| Compound | Space group | Case | experiment | Method | Result |
|---|---|---|---|---|---|
| Mn2PtNi5 | Cmmm | +2% uniaxial strain along [100] | - | DFT-PBEsol | longest Ni bond length in the first coordination shell 2.636 Å; mean ε_trans -0.698 % |
| monoclinic ordered WS₁.₂₅Se₀.₇₅ | Pm, monoclinic | +0.5% (001) biaxial strain | - | PBE+D3(BJ) | mean atomic volume 18.5 Å3/atom |
| rhombohedral Al₈P₃NAs₄ | R3m, rhombohedral | - | - | DFT-PBEsol | ρ 3.232 g/cm3; ⟨dNN⟩ 2.254 Å; cell length a 7.669 Å; c lattice constant 18.84 Å |
| orthorhombic ZnSiO₃ | Imm2, orthorhombic | - | - | rigid-ion Morse (force field) | lowest Γ-point phonon frequency excluding acoustic modes (imaginary reported as negative) -25.73 cm^-1 |
| cubic CoF₃ | Pm3̄m, cubic | - | CoF3 (R-3c): ordered moment = 4.4 μB (for Co, 4.2 K) | DFT-PBEsol | maximum local spin moment 2.753 μ_B |
| Y2Se3 | R-3m | - | - | HSE06@PBE | calculated min. direct gap 3.045 eV |
| orthorhombic ordered Ga₀.₂In₀.₈P | Imm2, orthorhombic | at p = 0.5 GPa | Ga0.2In0.8P (alloy, F-43m) at ambient pressure: band gap = 1.54 eV (single crystal, 300 K, direct, absorption) | DFT-PBE | calculated band-gap energy 0.52 eV |
| MgGeZnO3 | P3m1 | on the lattice of MgCdZnO3 | - | PBE0 | calculated band-gap energy 2.35 eV |
| rhombohedral GaSbSTe₂ | R3m, rhombohedral | - | - | PBE+D3(BJ) | mean atomic volume 25.5 Å3/atom |
| zinc-blende AlP | F4̄3m, cubic | shear strain of +3.38% between the [110] and [001] directions | - | RPBE | lowest Γ-point phonon frequency excluding acoustic modes (imaginary reported as negative) 415.2 cm^-1 |
| HgGeI₄ | - | 2D form | - | DFT-PBEsol | lowest Γ-point phonon frequency excluding acoustic modes (imaginary reported as negative) 29.79 cm^-1 |
| ZnSiN2 | P3m1 | - | - | MACE-MPA-0 (machine-learned potential) | mean atomic volume 10.9 Å3/atom |
| orthorhombic ordered Zr₀.₅Ti₀.₅Si | Pmn2₁, orthorhombic | - | - | DFT-PBE | cell length a 3.728 Å; unit-cell edge length b 6.771 Å; c lattice constant 5.183 Å; ρ 4.957 g/cm3; ⟨dNN⟩ 2.545 Å; minimum first-shell coordination distance d_min of Zr 2.704 Å |
| monoclinic ordered Ge₀.₅Si₀.₅O₂ | C2/c, monoclinic | - | - | MACE-MPA-0+D3(BJ) (machine-learned potential) | mean atomic volume 15.2 Å3/atom |
| wurtzite ZnS | P6₃mc, hexagonal | under uniaxial strain of +2.4% in the [112̄0] direction | unstrained ZnS (2H, P63mc): band gap = 3.91 eV (2 K, gap at Gamma) | DFT-r2SCAN | calculated min. direct gap 2.732 eV |
| orthorhombic PtPdSi₂ | Pmn2₁, orthorhombic | - | - | MACE-MPA-0 (machine-learned potential) | mean atomic volume 15.0 Å3/atom |